| compound | case | functional | remark | result |
|---|---|---|---|---|
| hydroxylated α-Al2O3(0001), with 15.3 bridging OH per nm² | band of the Mo-O stretch of O bonded to Al and Mo (mixed with the bend of OH bonded to two Al; one mode per cell) at the reacting site after the step O-H* + MoCl5 → O-MoCl4* + HCl, 1.4 nm² cell | r2SCAN+rVV10 | such values missed their lab check in r2SCAN+rVV10; the product may have lower forms | harmonic wavenumber 920 cm-1 |
| hydroxylated (-111) surface of monoclinic HfO2 with 2.3 terminal OH/nm² and 2.3 bridging OH/nm² | band of the symmetric Si-C stretch of CH3 bonded to Si (one mode per cell) at the reacting site after the step O-H* + SiMe3(NMe2) → O-SiMe3* + HNMe2, 1.3 nm² supercell | DFT-PBEsol | such values missed their lab check in r2SCAN+rVV10; the product may have lower forms | harmonic wavenumber 606 cm-1 |
| m-zirconium(IV) oxide | C-Mg pair (C_O–Mg_Zr), charge +2, at a 3-fold site of O, C1 symmetry, local vibrational mode: the 3rd highest of 3 | PBEsol at r2SCAN's lattice | its lab check passed, but had no case like this; may lie within the host's longitudinal optical band | harmonic wavenumber 797 cm-1 |
| gaseous TiH2Cl⁻ | triplet, anion of: chlorodihydridotitanium | ωB97X-D3(BJ) | - | harmonic vibrational frequency of mode 1 of 6 (ascending order) 280 cm-1; harmonic vibrational frequency of mode 2 of 6 (ascending order) 305 cm-1; harmonic vibrational frequency of mode 3 of 6 (ascending order) 320 cm-1; harmonic vibrational frequency of mode 4 of 6 (ascending order) 528 cm-1; harmonic vibrational frequency of mode 5 of 6 (ascending order) 1340 cm-1; harmonic vibrational frequency of mode 6 of 6 (ascending order) 1353 cm-1 |